Computed values

compound; symmetry; system; theory; result
CaSrV2O6; I-42m; at 4 GPa; BEEF-vdW; volume 11 Å³ per atom
F5LuZn; C2/c; -; HSE06; theoretical smallest direct gap 7.405 eV